Calculated properties

crystal, case, functional, remark, result
TiN(111) with a complete NH monolayer at the would-be N positions, "O atom (in HO2; bonded to H and O, and to Ti of the surface; donating an H bond to N) of reacted O3 (split into HO2 (with H from the slab, on Ti) and O (on Ti)), adsorbate coverage of 1.08 per nm²", PBEsol ΔSCF on r2SCAN+rVV10 geometries, not checked against measurements; an idealized termination; other products may be lower, "O 1s XPS BE shift (ref. O bonded to O in O₃ gas, adsorbate-free surface WF added) -6.61 eV"
amorphous HfO₂ film on amorphous Al₂O₃, O atom (bonded to 3 Hf at 2.04 to 2.16 Å; 5.1 Å from the defect's centre; 5.8 Å into the amorphous HfO2 from the other interface) at an O vacancy (charge -2; spin moment 2 μB; 5.1 Å into the amorphous HfO2 from the interface) in a stack, PBEsol ΔSCF on HSE06 geometries, atoms' shifts narrowly missed their lab check; one small model of the interface; the mean of any spin-split line; includes a wider rearrangement of the stack, XPS binding-energy shift of O 1s from the same atom's defect-free value -0.31 eV
HfO₂/SiO₂ gate stack on Si₀.₇₅Ge₀.₂₅(001) biaxially strained to Si, O atom (bonded to 2 Si at 1.61 to 1.64 Å with an angle of 128°; 3.8 Å from the defect's centre; 0.9 Å into the amorphous SiO2 from the Si0.75Ge0.25/SiO2 interface at the channel's upper face) at P on Si's site with added H (charge 0; 1.9 Å into the Si0.75Ge0.25 from the Si0.75Ge0.25/SiO2 interface at the channel's upper face) in a stack, PBEsol ΔSCF on HSE06 geometries, atoms' shifts narrowly missed their lab check; one small model of the interface; the alloy is an ordered stand-in, "XPS binding-energy shift of O 1s from the same atom's defect-free value -0.15 eV; O 1s ΔBE, initial-state part (with defect minus without, same atom) -0.10 eV; O 1s chemical shift due to final-state effects, relative to the same atom in the defect-free system -0.05 eV"
a-In–Ga–Zn–O with cation ratio In:Ga:Zn = 2:3:1, "O atom (of a hydroxyl; neighbours Ga at 1.88 Å (which has 4 O), In at 2.17 Å (5 O); H at 0.983 Å; 0.98 Å from the defect) at an O vacancy holding two H (charge +2; as one H on metal and a hydroxyl; the missing O was bonded to 1 In and 2 Ga; nearest metals Ga at 1.9 Å, In at 1.9 Å, Ga at 3.1 Å, Ga at 3.2 Å and Ga at 3.6 Å)", r2SCAN ΔSCF, "a learned potential made the glass; includes a lasting rearrangement of the glass; without the cell's charged background, about 0.2 eV higher per unit of positive charge", "EB(O 1s) − ⟨EB(O 1s, defect-free film)⟩ 1.48 eV"
a-In–Ga–Zn–O with cation ratio In:Ga:Zn = 2:2:1, "O atom (of a hydroxyl; neighbours In at 2.17 Å (which has 5 O), In at 2.28 Å (6 O); H at 0.970 Å; 0.97 Å from the defect) at interstitial H (charge -1; as a hydroxyl; nearest metals In at 2.6 Å, Ga at 2.7 Å, In at 2.8 Å, Ga at 2.8 Å and In at 2.8 Å)", HSE06 ΔSCF on r2SCAN geometries, "a learned potential made the glass; metals trap two of the electrons, and in HSE06 such forms are almost never as stable as charge +1; includes a lasting rearrangement of the glass; without the cell's charged background, about 0.2 eV higher per unit of positive charge", "EB(O 1s) − ⟨EB(O 1s, defect-free film)⟩ 0.76 eV"
bixbyite In₂O₃(001) capped with amorphous Al₂O₃, O atom (bonded to 3 Al at 1.78 to 2.06 Å; 2.2 Å from the defect's centre; 5.4 Å into the amorphous Al2O3 from the other interface) at interstitial H (charge +1; 4.2 Å into the amorphous Al2O3 from the interface) in a stack, PBEsol ΔSCF on HSE06 geometries, atoms' shifts narrowly missed their lab check; one small model of the interface; includes a wider rearrangement of the stack, "XPS binding-energy shift of O 1s from the same atom's defect-free value 0.73 eV; O 1s ΔBE, initial-state part (with defect minus without, same atom) 0.85 eV; O 1s chemical shift due to final-state effects, relative to the same atom in the defect-free system -0.12 eV"
baddeleyite-type HfO₂, "C(O)–La(Hf) pair, charge -1, on the O site with 4 Hf at 2.14 to 2.25 Å, atom: O with 2 Hf at 1.98 to 2.08 Å and 1 La at 2.30 Å, 2.3 Å from the defect", PBEsol ΔSCF on r2SCAN geometries, such values missed their lab check, O 1s binding energy shift with respect to the corresponding site in the pristine bulk -0.68 eV; O 1s BE shift referenced to the mean over O sites in the pristine host -0.92 eV
Si(001)/SiO₂/Hf₀.₅Zr₀.₅O₂ stack, "O atom (bonded to 1 Si at 1.65 Å, 1 Hf at 2.12 Å and 1 Zr at 2.43 Å; 4.7 Å from the defect's centre; 0.8 Å into the amorphous SiO2 from the SiO2/Hf0.5Zr0.5O2 interface nearest the channel's lower face) at interstitial H (charge +1; 1.2 Å into the amorphous SiO2 from the SiO2/Hf0.5Zr0.5O2 interface nearest the channel's lower face) in a stack", HSE06 ΔSCF, atoms' shifts narrowly missed their lab check; one small model of the interface, XPS binding-energy shift of O 1s from the same atom's defect-free value 0.24 eV
amorphous SiO₂ capacitor with TiN(001) electrodes and 1.7 excess O atoms per nm², O atom (bonded to 1 Si at 1.61 Å and 1 Ti at 1.96 Å with an angle of 130°; 2.4 Å from the defect's centre; 2.0 Å into the amorphous SiO2 from the electrode's outer plane) at an O vacancy (2.0 Å into the amorphous SiO2 from the electrode's outer plane) in a stack, r2SCAN ΔSCF, atoms' shifts narrowly missed their lab check; one small model of the interface; the shift's zero is unsure by a few tenths of an eV, O 1s core-level shift relative to the mean binding energy 3 to 5.5 Å from the metal in defect-free amorphous SiO₂ -2.19 eV
SiO₂ on (110)-oriented Si, added O atom (bonded to 2 Si at 1.60 to 1.61 Å with an angle of 160°; 2.2 Å into the amorphous SiO2 from the interface) at a Si dangling bond (backed by two O and one Si) with added O (charge -1; 1.8 Å into the amorphous SiO2 from the interface) in a stack, r2SCAN ΔSCF on HSE06 geometries, atoms' shifts narrowly missed their lab check; one small model of the interface, core-level shift (CLS) of O 1s from its mean binding energy inside the pristine (defect-free) amorphous SiO₂ -1.01 eV
"hydroxylated hexagonal La2O3(0001), with 10.0 OH per nm²", "surface O atom (bonded to 2 H and La; donating 2 H bonds to O; 0.5 Å above the adsorbate-free surface's top heavy atom) beside reacted acetylacetone (enol) (split into C5H7O2 (on La) and H (on O)), coverage 0.83 per nm²", PBEsol ΔSCF on r2SCAN+rVV10 geometries, "its lab check passed, but had no case like this; one of several forms of this termination; the surface is metastable, as it has a lower form; the substrate's O line converged slowly; other products may be lower; a little less sure, as it converged slowly", binding energy offset of the oxygen 1s photoemission peak from the substrate's own peak 3.92 eV
amorphous In-Zn-O with In:Zn = 1:2, "O atom (neighbours Zn at 1.99 Å (which has 4 O), In at 2.09 Å (6 O), In at 2.11 Å (5 O), In at 2.43 Å (6 O)), no defects, quench #7", LAK ΔSCF on r2SCAN geometries, not checked against measurements; a learned potential made the glass, "EB(O 1s) − ⟨EB(O 1s, defect-free film)⟩ -0.18 eV"